Simulation summary

[PBEsol] NaSrRhF6 (P312): volume = 15.0 Å³/atom
[r2SCAN] BeZn2STe2 (P63mc): hole mass (harmonic mean over directions) = 0.321 m_e
[PET-OMAD-S (machine-learned potential)] YScN2 (Cmmm) (remark: without LO-TO splitting): top optical phonon = 561 cm-1
[PBEsol] Ga2S5 (I4/m): calculated smallest direct gap = 2.014 eV
[PBEsol] Fe2Ga (I4/mcm) (remark: without LO-TO splitting): top optical phonon = 369 cm-1
[PBEsol] ordered Si0.5Sn0.5 (P-6m2), (0001) plane strained biaxially by -2% (remark: without LO-TO splitting): top optical phonon = 439 cm-1
[MACE-MPA-0 (machine-learned potential)] Lu2MnCo2 (Immm): volume = 17.1 Å³/atom
[r2SCAN] AlAg2 (I4/mmm): density = 8.221 g/cm³, mean distance to the nearest neighbour = 2.725 Å, mean distance from the Ag site to its 14 nearest neighbours = 2.961 Å; vs observed: AlAg2 (Mg type (hP2), P63/mmc): density 8.12 g/cm³
[SCAN] Mg2Ti4CN (P-3m1): volume = 15.0 Å³/atom
[LDA] cubic rubidium zinc fluoride: calculated smallest direct gap = 5.056 eV
[r2SCAN+rVV10] ordered TiS0.25Te1.75 (P3m1): volume = 26.8 Å³/atom
[WC] L10 AuCu (P4/mmm): density of states within about 0.2 eV of the Fermi level = 0.291 states/eV per atom
[r2SCAN] LiAuAs2 (C2/m), constrained to the LiAuP2 lattice: mean distance to the nearest neighbour = 2.426 Å, mean distance from the As site to its 6 nearest neighbours = 2.529 Å
[r2SCAN+SOC] β-lead dioxide, (110) plane strained biaxially by +1%: energy relative to the unstrained cell = 3.296 meV/atom, mean in-plane stress, positive in tension = 3.665 GPa
[HISS] Li2AgZn (P4/mmm), at 6 GPa (remark: doubtful): mean Fermi velocity = 9.909 10⁵ m/s
[r2SCAN] NaGaSi (P6_3/mmc): calculated smallest direct gap = 0.722 eV